C_i near the interface of nitrided SiO2 with polar-face 4H-SiC, 5.4 Å into the 4H-SiC from interface 2, the C face, (000-1), of 4H-SiC against nitrided SiO2, bonded to 1 C + 2 Si at charge +2, bonded to 4 Si at charge -2 by hybrid DFT (HSE06) (remark: one site in one model; the defect moves or rebonds away from this site; its depth differs with its charge) => total spin moment in charge state -2 0.00 Bohr magnetons, shortest interatomic distance from the C atom to a bonded neighbour, Si, charge state -2 1.793 Å, net atomic charge on the C atom from IAO population analysis, charge state -2 -1.08 e
La on Si's site near the interface of amorphous La2O3 on amorphous SiO2, 3.0 Å into the amorphous SiO2 from interface 1, at a site bonded to 4 O by hybrid DFT (HSE06) (remark: one site in one model) => total spin moment in charge state -1 0.00 Bohr magnetons, shortest interatomic distance from the La atom to a bonded neighbour, O, charge state -1 2.197 Å, net atomic charge on the La atom from IAO population analysis, charge state -1 1.33 e